First-principles data

HSE06 on r2SCAN geometries predicts that an O atom (bonded to 4 Zn; 3.32 Å from the defect) at an O vacancy holding one H (charge +1; as H on metal; the missing O was bonded to 1 Ga and 2 Zn; nearest metals Zn at 1.7 Å, Zn at 1.8 Å, Ga at 2.6 Å, Zn at 3.1 Å and Ga at 3.2 Å) in non-crystalline In–Ga–Zn oxide with [In]:[Ga]:[Zn] = 1:1:2 (remark: such values missed their lab check; a learned potential made the glass) has a nuclear quadrupole coupling constant C_Q of ¹⁷O of -1.47 MHz.

r2SCAN + Landauer transport gives the fcc Ir(111)/Cl/fcc Ir(111) junction with 12.1 Cl atoms per nm² (listed from the bottom up, close-packed rows parallel, the two leads twinned) (remark: this method missed its lab check on sharp joins of pure metals; an idealized interface; tunneling, so only an order of magnitude) an ASR (area-specific resistance) of 103 fΩ m², a 1 − T̄ (T̄ = mean electron transmission probability) of 99.5 % and a conductance per area from the Landauer formula of 0.009685 ×10¹⁵ S/m².